Calculated properties

Compound & Case & Method & Remark & ΔrE for separately adsorbed species [eV] \\
\hline
the reaction EtCpH* → (EtCp)* + H* on Ir(100) & EtCpH: 1-ethylcyclopentadiene & RPBE//rev-vdW-DF2 & not checked against measurements & -0.76 \\